{"compound": "orthorhombic TaLi3O4", "space_group": "Pmn2_1, No. 31", "system": "(110) slab, Li-terminated, with O and Li beneath, from the bulk band edges", "method": "DFT-r2SCAN", "VBM depth below vacuum [eV]": 6.77}
{"compound": "antifluorite Mg2Si", "system": "(110) slab, Mg2Si-terminated, with Mg2Si beneath, from the bulk band edges", "method": "DFT-HSE06", "VBM depth below vacuum [eV]": 4.12}
{"compound": "orthorhombic TiBaO3", "system": "(100) slab, TiO2-terminated, with BaO beneath, from the bulk band edges", "method": "DFT-r2SCAN", "VBM depth below vacuum [eV]": 6.73}
{"compound": "orthorhombic TmSeO3Cl", "space_group": "Pnma, No. 62", "system": "(001) slab, Cl-terminated, with O beneath, from the bulk band edges", "method": "DFT-r2SCAN", "remark": "4f levels left out", "VBM depth below vacuum [eV]": 7.91}
{"compound": "tetragonal AlMg2AgSe4", "space_group": "I-42m, No. 121", "system": "(101) slab, terminated by a half layer of Ag, with Se beneath, from the bulk band edges", "method": "r2SCAN+rVV10", "VBM depth below vacuum [eV]": 6.07}
{"compound": "tetragonal ordered Cd0.2Zn0.8O", "space_group": "I-4m2, No. 119", "system": "(100) slab, CdZn4O5-terminated, with CdZn4O5 beneath, from the bulk band edges", "method": "DFT-HSE06", "VBM depth below vacuum [eV]": 6.73}
{"compound": "β-Si3N4", "system": "(11-20) slab, terminated by a half layer of N, with Si beneath, from the bulk band edges", "method": "DFT-HSE06", "VBM depth below vacuum [eV]": 6.64}
{"compound": "Sn2IF3", "space_group": "Cmcm", "system": "(172) surface, ending in Sn2IF3 over Sn2IF3, from the bulk band edges", "method": "DFT-r2SCAN", "VBM depth below vacuum [eV]": 5.69}
{"compound": "hexagonal AlMnY3S7", "space_group": "P6_3, No. 173", "system": "(10-10) slab, terminated by a half layer of Mn, with S beneath, from the bulk band edges", "method": "DFT-r2SCAN", "VBM depth below vacuum [eV]": 5.01}
{"compound": "anti-bixbyite Zn3N2", "system": "(100) slab, terminated by a half layer of Zn, with a half layer of N, a half layer of N, a half layer of N, a half layer of Zn and 2 Zn beneath, from the bulk band edges", "method": "DFT-HSE06", "VBM depth below vacuum [eV]": 4.37}
{"compound": "Ba2SrWO6", "space_group": "R-3", "system": "(01-12) surface, ending in O over 2 Ba, from the bulk band edges", "method": "DFT-r2SCAN", "VBM depth below vacuum [eV]": 4.40}
{"compound": "triclinic Al2MgTeSe3", "space_group": "P1, No. 1", "system": "(001) slab, terminated by a half layer of Al, with Te beneath, from the bulk band edges", "method": "r2SCAN+rVV10", "VBM depth below vacuum [eV]": 6.40}